| compound | symmetry | case | functional | result |
|---|---|---|---|---|
| famatinite-type AsCu3Se4 | - | at 1.5 GPa | LDA | near-Fermi-level density of states (DOS, window half-width ≈ 0.2 eV) 0.289 states/eV per atom |
| rhombohedral Cr2CuGaSe6 | R3, rhombohedral | +0.5% uniaxial strain along [0001] | PBE | near-Fermi-level density of states (DOS, window half-width ≈ 0.2 eV) 0.342 states/eV per atom; electron spin polarization in an energy window around EF 53.36 %; maximum atom-resolved spin moment 2.758 Bohr magnetons |
| tetragonal CuInSn | I4mm, tetragonal | - | PBEsol | near-Fermi-level density of states (DOS, window half-width ≈ 0.2 eV) 0.416 states/eV per atom; average Fermi velocity 10.81 10⁵ m/s |
| monoclinic BaBiO3 | C2/m, monoclinic | +2% biaxial strain in the (100) plane | PBEsol | near-Fermi-level density of states (DOS, window half-width ≈ 0.2 eV) 0.038 states/eV per atom |